crystal & symmetry & functional & hole mass (harmonic mean over directions) [m_e] \\
\hline
orthorhombic Sn$_2$F$_3$I & Cmcm & r²SCAN+D3(BJ) & 0.567 \\